Computed values

## trigonal NbWSi3C5 [P3m1]
WC results
density of states within about 0.4 eV of the Fermi level: 0.305 states/eV per atom

## inverse Heusler Fe2CoSi
DFT-HSE06 results
density of states within about 0.4 eV of the Fermi level: 0.488 states/eV per atom
spin polarisation near the Fermi level: -50.70 %
largest spin moment on one atom: 3.006 μB

## (0 1 0)-oriented monoclinic CdSnZnO3 surface [P21/m], 4.4 Å film
HISS results
remark: doubtful
calculated smallest direct gap: 3.314 eV

## orthorhombic HfSnGeSiO8 [Imm2]
DFT-PBEsol results
electron effective mass: 0.30 m_e